Calculated properties

DFT (r2SCAN) run on FeHf₂N₄ in Cmcm, orthorhombic finished: calculated band gap E_g = 0.24 eV